Ba5Ag3 (space group Fmmm), Cu substituting for Ag (10-fold site), 1 in 12 | PBEsol | a: 12.20 Å | b lattice parameter: 12.20 Å | c lattice constant: 16.39 Å | ⟨d⟩ from the doped site to its 10 NNs: 3.717 Å | relative change in volume per atom: -0.593 %
Fe2Al (space group I4/mmm) | PBEsol (remark: doubtful: it relaxed to a cell whose proportions differ from the given one's by over 8%) | V/N: 11.6 A^3/atom
skutterudite CeRu4P12, neutral missing Ru atom, 34-atom cell | ωB97X (remark: doubtful) | calculated widest gap in the density of states around EF: 2.922 eV | calculated energy of the lowest unoccupied state relative to the highest occupied state: 2.922 eV; vs measured: undoped CeRu4P12 (filled skutterudite, Im-3): band gap = 0.08 eV (NMR)
CaPdIn4 (space group Cmcm) | r2SCAN | calculated energy band gap: 0.00 eV
Rb5AuO2Te (space group P4/mmm, tetragonal) | r2SCAN | E_form: -1.18 eV atom⁻¹
Co4PtAl5 (space group P4/mmm) | PET-OMat-S (machine-learned potential) (remark: without LO-TO splitting) | maximum zone-center phonon frequency (no LO-TO splitting): 389 cm-1
Ca3AuIn3Ge2 (space group P-62m) | PBEsol | V/N: 22.9 A^3/atom
chalcopyrite ZnSnAs2 (space group I-42d), Cd substituting for Zn, 1 in 8 | HSE06 | calculated widest gap in the density of states around EF: 0.622 eV | calculated energy of the lowest unoccupied state relative to the highest occupied state: 0.622 eV; vs measured: undoped ZnSnAs2 (I-42d): band gap = 0.7 eV
Tl2ReCl2Br4(110) surface (space group C2/m, monoclinic), 11.5 Å film | HSE06 (remark: not the ground state) | maximum site-projected spin moment: 2.096 Bohr magnetons
NaCdAs(110) surface (space group F-43m, cubic), 4.6 Å film | SCAN+rVV10 | electron affinity (EA): 2.74 eV
CrIrCo2 (space group Cmcm, orthorhombic) | N12 (remark: doubtful: it includes the strain energy of another functional's geometry) | E_form: -0.13 eV atom⁻¹
YScAs (space group P4/nmm), (101) surface, 3.6 Å film | HISS | calculated energy band gap: 0.00 eV
NiPd3Cu2Sn2 (space group Pmmm, orthorhombic) | optB86b-vdW (remark: doubtful: it includes the strain energy of another functional's geometry) | E_form: -0.28 eV atom⁻¹
Nb2WTiC4 (space group R3m, rhombohedral), neutral missing C atom (next to 6 Nb), 32-atom cell | r2SCAN | D(E) averaged from about 0.4 eV below to about 0.4 eV above EF: 0.343 states/eV per atom
Pd2AuSe3 (space group P-3m1, trigonal) | r²SCAN+SOC | D(E) averaged from about 0.4 eV below to about 0.4 eV above EF: 0.336 states/eV per atom
Zr2CuSi4 (space group Cmcm), (001) surface, 3.7 Å film | PBEsol | surface energy γ: 1.75 J/m²
AgCu2(11-20) surface (space group P-3m1, trigonal), 4.0 Å film | LDA | WF: 4.57 eV
TaW3(100) surface (space group Immm, orthorhombic), 9.5 Å film | SOGGA (remark: doubtful: it includes the strain energy of another functional's geometry) | surface energy γ: 4.42 J/m²
Zr2S3 (space group C2/m, monoclinic) | HSE12 | D(E) averaged from about 0.4 eV below to about 0.4 eV above EF: 0.344 states/eV per atom
BaBiBO4 (space group C2/m, monoclinic) | PBEsol | Hill shear modulus: 26.74 GPa | aggregate Young's modulus Y (VRH): 68.56 GPa | Poisson's ratio (Voigt–Reuss–Hill average): 0.282 | polycrystalline P-wave velocity: 3.650 km/s | S-wave velocity of the polycrystalline material: 2.011 km/s
MoFe4 (space group P-1) | PBEsol | compression modulus: 231 GPa
Ca2BiF (space group P21/c), (001) surface, 6.9 Å film | r²SCAN+SOC | ionization potential (IP): 3.27 eV
Ca3Ag2Al7 (space group R-3m, rhombohedral), neutral C interstitial, 48-atom cell | r2SCAN | D(E) averaged from about 0.4 eV below to about 0.4 eV above EF: 0.347 states/eV per atom
β-MgMoO4, Ta at the Mo position (site 2 of 2), 1 in 4 | TASK | total spin magnetic moment of the cell: 0.997 Bohr magnetons | maximum site-projected spin moment: 0.369 Bohr magnetons